Computed values

[rVV10] AgGaSnO4 (I-4) (remark: doubtful: the gap is so narrow that the bands may be inverted): average electron effective mass = 0.25 mₑ
[SCAN] cubic Al4Cr (No. 229): volume per atom = 18 A^3/atom
[HSE06] BaPdO3 (P63mc): calculated smallest direct gap = 3.513 eV
[HSE12s] tetragonal Mo2LaSi2C (No. 123): volume per atom = 16 A^3/atom
[MACE-MPA-0+D3(BJ) (machine-learned potential)] rhombohedral Bi2Sr3Se6 (No. 166), uniaxial ε_[1-100] = -1.5%, ε⊥ = 0: lowest ω_opt(Γ) (< 0 if imaginary) = 27.28 cm⁻¹
[GGA-PBEsol] monoclinic hafnium(IV) nitride (Hf3N4) (No. 12) (remark: doubtful): mean electronic dielectric constant ε∞ = 10.13, directionally averaged long-wavelength refractive index = 3.183
[GGA-PBEsol] tetragonal Al3CoRu2 (No. 123): volume per atom = 13 A^3/atom
[HISS] cubic MnZrBa2O6 (No. 225) (remark: not the ground state): total magnetic moment per atom = 0.3 μB/atom
[HSE06] tetragonal GaIrMg (No. 107) (remark: doubtful: differences from other cells or methods may come from unequal k-meshes, smearings or other settings; without LO-TO splitting): highest Γ-point phonon frequency = 329 cm⁻¹
[GGA-PBEsol] monoclinic Cu2AgFrSe2 (No. 12) (remark: without LO-TO splitting): highest Γ-point phonon frequency = 332 cm⁻¹
[PET-OMAD-S (machine-learned potential)] monoclinic ZnAg2SiSSe3 (No. 8), -2.4% biaxial strain in (100), no Poisson relaxation (remark: without LO-TO splitting): highest Γ-point phonon frequency = 486 cm⁻¹
[HSE06] monoclinic Ga2Na2OSe3 (No. 5), uniaxially strained by -1% along [010]: calculated Eg = 2.8 eV
[SCAN] tetragonal Hf2SiAs3 (No. 115): formation energy = -0.8 eV/atom
[MACE-MPA-0 (machine-learned potential)] rhombohedral PtSrGe2 (No. 166): VRH shear modulus G = 23.75 GPa, Hill-averaged Young's modulus = 63.80 GPa, elastic stiffness c11 = 142.7 GPa, elastic stiffness c12 = 76.79 GPa, elastic stiffness c13 = 33.01 GPa, elastic stiffness c33 = 82.04 GPa
[GGA-PBEsol] rhombohedral Cd4SSe3 (No. 160), +1% equibiaxial strain in (0001) (remark: without LO-TO splitting): highest Γ-point phonon frequency = 269 cm⁻¹
[HSE06] trigonal Al3Ti3Si2C4 (No. 164) (remark: without LO-TO splitting): highest Γ-point phonon frequency = 746 cm⁻¹